Calculated properties

[PBE] Nb3V2N5 (space group Amm2), -1% biaxial strain in the (100) plane: density of states within about 0.2 eV of the Fermi energy = 0.135 states/eV per atom
[WC] PdMoTe4 (space group P-3m1): density of states within about 0.2 eV of the Fermi energy = 0.629 states/eV per atom
[PBEsol] BaTaO3 (space group Pm-3m): density of states within about 0.2 eV of the Fermi energy = 0.232 states/eV per atom, Hill-averaged shear modulus GH = 100.5 GPa, isotropic Young's modulus in the Voigt–Reuss–Hill (VRH) scheme = 257.5 GPa, second-order elastic constant C11 = 384.1 GPa, second-order elastic constant C12 = 102.0 GPa, second-order elastic constant C44 = 79.88 GPa
[AM05] Ni6MgAlC2 (space group P4/mmm), at 10 GPa: density of states within about 0.2 eV of the Fermi energy = 0.505 states/eV per atom
[r²SCAN] MoZrS4 (space group Cmmm), at 1 GPa: density of states within about 0.2 eV of the Fermi energy = 0.747 states/eV per atom
[PBEsol] Bi2Sb2P3Br3 (space group Cm), on the lattice of Bi2Sb2P3I3: density of states within about 0.2 eV of the Fermi energy = 0.306 states/eV per atom
[PBEsol] TiWCu3Ni3 (space group Pmm2): density of states within about 0.2 eV of the Fermi energy = 0.865 states/eV per atom
[LDA] ReMoS2Te2 (space group P3m1), +2% biaxial strain in the (0001) plane: density of states within about 0.2 eV of the Fermi energy = 0.505 states/eV per atom
[LDA] TaC (space group P63mc) (remark: doubtful): density of states within about 0.2 eV of the Fermi energy = 0.369 states/eV per atom
[PBE] RuCo3Ge2Si2 (space group Cm), -2% biaxial strain in the (001) plane: density of states within about 0.2 eV of the Fermi energy = 0.598 states/eV per atom, strain-induced change in total energy = 9.085 meV atom⁻¹, mean in-plane normal stress in the tension-positive convention = -5.722 GPa
[PBE] tetragonal tungsten silicide, -1% uniaxial strain along [001]: density of states within about 0.2 eV of the Fermi energy = 0.080 states/eV per atom
[PBEsol] In4As3N (space group P-43m) (remark: doubtful): density of states within about 0.2 eV of the Fermi energy = 0.096 states/eV per atom
[PBE] ordered TaAs0.5P0.5 (space group Imm2), +1% biaxial strain in the (001) plane: density of states within about 0.2 eV of the Fermi energy = 0.143 states/eV per atom, strain-induced change in total energy = 3.588 meV atom⁻¹, mean in-plane normal stress in the tension-positive convention = 3.462 GPa
[PBE] Mn2PtNi (space group P4/mmm) (remark: not the ground state): density of states within about 0.2 eV of the Fermi energy = 0.697 states/eV per atom, average electron speed at the Fermi level = 4.089 10⁵ m/s, spin polarisation in the vicinity of the Fermi level = -13.24 %, largest atomic spin magnetic moment = 3.493 Bohr magnetons
[PBEsol+SOC] Pt3Al (space group Pm-3m): density of states within about 0.2 eV of the Fermi energy = 0.639 states/eV per atom, average electron speed at the Fermi level = 3.561 10⁵ m/s
[r²SCAN] Ca3Hg2 (space group P4/mbm): density of states within about 0.2 eV of the Fermi energy = 0.766 states/eV per atom
[WC] CdNiTiTe4, 2D slab: density of states within about 0.2 eV of the Fermi energy = 0.790 states/eV per atom, spin polarisation in the vicinity of the Fermi level = -5.02 %, largest atomic spin magnetic moment = 0.149 Bohr magnetons
[rev-vdW-DF2] Cd2Si2S3Te3 (space group C2/m) (remark: doubtful): density of states within about 0.2 eV of the Fermi energy = 0.318 states/eV per atom
[PBEsol] WTiS3Se (space group P3m1): density of states within about 0.2 eV of the Fermi energy = 0.278 states/eV per atom
[revPBE] CoPt3GeSi3 (space group Pm): density of states within about 0.2 eV of the Fermi energy = 0.302 states/eV per atom
[PBEsol] Hf3Co3GeSi2 (space group P-6), +2.25% shear strain between [11-20] and [0001]: density of states within about 0.2 eV of the Fermi energy = 0.675 states/eV per atom, largest atomic spin magnetic moment = 0.009 Bohr magnetons, strain-induced change in total energy = 2.981 meV atom⁻¹, shear stress component = 2.987 GPa, spin polarisation in the vicinity of the Fermi level = 0.27 %
[LDA] TaMoS3Se (space group P3m1): density of states within about 0.2 eV of the Fermi energy = 0.432 states/eV per atom
[rev-vdW-DF2] Mo2N (space group I41/amd): density of states within about 0.2 eV of the Fermi energy = 0.671 states/eV per atom
[PBEsol] WMoMnB2 (space group Cmmm), -2.25% biaxial strain in the (001) plane, other dimensions held: density of states within about 0.2 eV of the Fermi energy = 0.549 states/eV per atom, spin polarisation in the vicinity of the Fermi level = 21.32 %, largest atomic spin magnetic moment = 1.630 Bohr magnetons, strain-induced change in total energy = 25.54 meV atom⁻¹, mean in-plane normal stress in the tension-positive convention = -17.97 GPa
[PBEsol] beta-MgPd3 (space group Pm-3m): density of states within about 0.2 eV of the Fermi energy = 0.959 states/eV per atom, average electron speed at the Fermi level = 3.268 10⁵ m/s
[PBEsol+SOC] rock-salt InN (space group Fm-3m): density of states within about 0.2 eV of the Fermi energy = 0.083 states/eV per atom
[PBEsol] ordered W0.25Mo0.75N (space group Fmm2), +1.6% uniaxial strain along [010], other dimensions held: density of states within about 0.2 eV of the Fermi energy = 0.563 states/eV per atom, strain-induced change in total energy = 4.853 meV atom⁻¹, axial stress under uniaxial loading (tensile positive) = 9.782 GPa
[revPBE] FeAu2Cu (space group C2/m), at 3 GPa: density of states within about 0.2 eV of the Fermi energy = 0.683 states/eV per atom, spin polarisation in the vicinity of the Fermi level = -62.09 %, largest atomic spin magnetic moment = 2.897 Bohr magnetons
[PBE] ZrTiInN (space group P-6m2): density of states within about 0.2 eV of the Fermi energy = 0.515 states/eV per atom
[PBE] CoPtNiAl (space group Pmmm): density of states within about 0.2 eV of the Fermi energy = 1.008 states/eV per atom, average electron speed at the Fermi level = 2.379 10⁵ m/s, spin polarisation in the vicinity of the Fermi level = -59.34 %, largest atomic spin magnetic moment = 1.239 Bohr magnetons
[r²SCAN] Li2Ag3 (space group I4/mmm), +2.4% biaxial strain in the (001) plane (remark: doubtful: the k-mesh, or the interpolation on it, may be too coarse): density of states within about 0.2 eV of the Fermi energy = 0.266 states/eV per atom
[PBEsol] InVCSn (space group P3m1), at 0.5 GPa: density of states within about 0.2 eV of the Fermi energy = 0.658 states/eV per atom, spin polarisation in the vicinity of the Fermi level = 33.66 %, largest atomic spin magnetic moment = 0.442 Bohr magnetons